Simulation summary

1. a-In–Ga–Zn–O with cation ratio In:Ga:Zn = 1:3:6, O atom (bonded to 2 Ga and 1 Zn; 2.55 Å from the defect) at an O vacancy (charge 0; the missing O was bonded to 1 Ga and 2 Zn; nearest metals Zn at 1.3 Å, Ga at 1.6 Å, Ga at 2.8 Å, Zn at 2.9 Å and Zn at 3.4 Å): HSE06 on r2SCAN geometries (remark: such values missed their lab check; a learned potential made the glass) electric quadrupole coupling constant C_Q of the O-17 nucleus 5.04 MHz